* VS₃ [P2₁/m, monoclinic]: r2SCAN+rVV10 mean V Bader volume 8.4 Å3, mean S Bader volume 20.0 Å3